| Compound | Symmetry | System | Functional | Remark | Seebeck coefficient at 600 K (doping 1e+18 per cm³) [μV/K] | Seebeck coefficient at 600 K (doping 1e+19 per cm³) [μV/K] | Seebeck coefficient at 600 K (doping 1e+20 per cm³) [μV/K] | Seebeck coefficient at 600 K (doping 1e+21 per cm³) [μV/K] |
|---|---|---|---|---|---|---|---|---|
| CuAu-ordered copper aluminum disulfide | - | electron carriers | HSE06 + spin-orbit coupling | - | -438 | -252 | -134 | -77 |
| silver tetrafluoroaurate (AgAuF4) | I4/mcm | hole carriers | HSE06 + spin-orbit coupling | The holes are so heavy that they may hop rather than move in bands, which the calculation assumes | 831 | 633 | 434 | 238 |